According to RPBE, the (10-17) surface of Hf4BN2 (R-3m) has an E_ads(C) from RPBE of 0.76 eV, an E_ads(O) from RPBE of -3.26 eV and a RPBE adsorption energy difference E_ads(C) − E_ads(O) of 4.02 eV. At the RPBE level, the (101) surface plane of Dy₂Ni₃Si₅ (Ibam, No. 72) shows an E_ads(C) from RPBE of 2.18 eV. At the RPBE level, the (110) surface plane of KPd₄Sn₂ (I4/mcm, No. 140) shows an E_ads(C) from RPBE of 3.69 eV. According to RPBE, the (010) surface plane of Ac₃Cu (Pnma, No. 62) (slab: large) has an E_ads(C) from RPBE of 1.69 eV, a CO adsorption energy (RPBE) of -1.78 eV and a C adsorption energy minus CO adsorption energy (RPBE) of 3.47 eV. According to RPBE, the (011) surface plane of Ce₂Cu₅Ni₅ (Pmmm, No. 47) (slab: large) has an E_ads(C) from RPBE of 1.61 eV, an E_ads(O) from RPBE of -2.29 eV and a RPBE adsorption energy difference E_ads(C) − E_ads(O) of 3.905 eV. According to RPBE, the (101̄2) surface plane of CoCuSn₂Zr₂ (P3m1, No. 156) has an E_ads(C) from RPBE of 1.35 eV. At the RPBE level, the (100) surface plane of NaCl-type hafnium(IV) carbide shows an E_ads(C) from RPBE of 2.61 eV. At the RPBE level, the (101) surface plane of PdSnY (Pnma, No. 62) shows an E_ads(C) from RPBE of 2.81 eV, a CH₃ adsorption energy (RPBE) of 0.66 eV and a C adsorption energy minus CH₃ adsorption energy (RPBE) of 2.15 eV. According to RPBE, the (111̄) surface plane of Rh₂SiY₂ (C2/c, No. 15) has an E_ads(C) from RPBE of 2.18 eV. According to RPBE, the (114) surface plane of Be₄SeTe₃ (P4̄m2, No. 115) has an E_ads(C) from RPBE of 4.39 eV. According to RPBE, Er₂RuZn₃ (R3̄m, No. 166) has an E_ads(C) from RPBE of 2.39 eV. At the RPBE level, the (101) surface plane of GdMg (P4/mmm, No. 123) shows an E_ads(C) from RPBE of 1.23 eV.